Computed values

Crystal, System, Theory, Remark, "ETS − EIS, with the reactants adsorbed separately as the initial state [eV]"
cyclo[CH2CH2CHCHCH2CHCHCH]_ad + O_ad → cyclo[CCH2CH2CHCHCHCH2CH]_ad + OH_ad on the (100) surface of Ir, -, rev-vdW-DF2, this method missed its lab check, 0.65
reaction Cu(P(CH3)3)(Cp)* + H* → Cu(P(CH3)3)* + CpH* on Cu(111), -, RPBE//rev-vdW-DF2, "only an estimate, as no saddle converged", 0.68
surface step Pt(COD)* + O* → Pt* + cyclo[CH(O)CH2CH2CHCHCH2CH2CH]* on Pt(111), "cod: 1,5-cyclooctadiene", rev-vdW-DF2, "this method missed its lab check; the saddle is only one stage's, and another may be higher; DFT didn't follow the whole path", 2.56
the reaction Ti(CH3)Cl3* + AlH3* → Ti(CH3)Cl2* + AlH3Cl* on Al-terminated Al3Ti(110), -, r²SCAN+rVV10//rev-vdW-DF2, the same calculation in rev-vdW-DF2 missed its lab check, 0.72
reaction RuHCl(CO)3* + H* → RuCl(CO)3* + H2* on the Al/Ru-terminated RuAl(110) surface, -, optB88-vdW//rev-vdW-DF2, "the same calculation in rev-vdW-DF2 missed its lab check; only an estimate, as no saddle converged", 1.28
reaction Ru(acac)2(CO)2* + H* → Ru(acac)(CO)2* + Hacac* on Ru(0001) precovered with 7.5 H per nm², "1.59 nm² cell, Hacac: acetylacetone (enol), acac: acetylacetonate", optB88-vdW//rev-vdW-DF2, "the same calculation in rev-vdW-DF2 missed its lab check on clean surfaces' barriers; only an estimate, as no saddle converged", 1.57
the reaction Zr(CH3O)(MeCp)2(CH3)* + H* → Zr(CH3O)(MeCp)2* + CH4* on Al-terminated D023-ZrAl3(110), -, RPBE//rev-vdW-DF2, -, 0.85
reaction Rh(C2H4)2(acac)* + H* → Rh(C2H4)2* + Hacac* on Rh(100), "Hacac: acetylacetone (enol), acac: acetylacetonate", RPBE//rev-vdW-DF2, "the saddle is only one stage's, and another may be higher; DFT didn't follow the whole path", 0.90